Computed values

formula, space group, method, result
SrCaInN, Cmcm, GGA-PBEsol, Θ_D (elastic) 285.7 K
Mg5Pt6Al, Immm, GGA-PBEsol, Θ_D (elastic) 332.5 K
Cs2BaCd2O4, C2/m, GGA-PBEsol, Θ_D (elastic) 213.5 K
SrLaAgTe3, P21/m, GGA-PBEsol, Θ_D (elastic) 184.5 K; hole effective mass (harmonic mean over directions) 0.396 m_e
LuAu3, Pmmn, HSE, Θ_D (elastic) 185.2 K
Sn3PtTe8, P-3m1, MACE-MPA-0 (machine-learned potential), Θ_D (elastic) 112.5 K
Au4Cu5Zn, C2/m, GGA-PBEsol, Θ_D (elastic) 236.7 K
La5NiTe2, Pbam, GGA-PBEsol, Θ_D (elastic) 189.4 K
Pd10SeS, P-1, r²SCAN, Θ_D (elastic) 246.6 K
ordered MoIn0.5Ga0.5O4, C2, MACE-MPA-0 (machine-learned potential), Θ_D (elastic) 438.5 K
Al2Nb2C3, C2/m, r²SCAN, Θ_D (elastic) 565.7 K
CaPbSn2TeS3, C2/m, MACE-MPA-0 (machine-learned potential), Θ_D (elastic) 226.5 K
ordered Hf0.5Ti0.5V5, C2/m, PET-OMAD-S (machine-learned potential), Θ_D (elastic) 266.9 K
ZrPtZn, P-62m, GGA-PBEsol, Θ_D (elastic) 276.6 K
BaSrTiSnO6, F-43m, rigid-ion Morse (force field), Θ_D (elastic) 537.4 K
CaZrSiGeO7, P1, rigid-ion Morse (force field), Θ_D (elastic) 577.2 K
Zr2Ti3Si4, P21/c, GGA-PBEsol, Θ_D (elastic) 606.6 K
Mg6SeS2Te3, P31m, r²SCAN, Θ_D (elastic) 242.8 K
Sn2GeSi, P21/m, SevenNet-0+D3(BJ) (machine-learned potential), Θ_D (elastic) 173.6 K
TaNbSi, Fmmm, GGA-PBEsol, Θ_D (elastic) 430.4 K
Sc2Pd2Ge, C2/c, GGA-PBEsol, Θ_D (elastic) 318.4 K
Ag4Cu3Pd3, Cmmm, EAM (force field), Θ_D (elastic) 260.8 K
AgHgSCl, Pmma, PET-OMat-S (machine-learned potential), Θ_D (elastic) 113.3 K
Cs2CaZn2Se3S, Cm, HSE, Θ_D (elastic) 203.5 K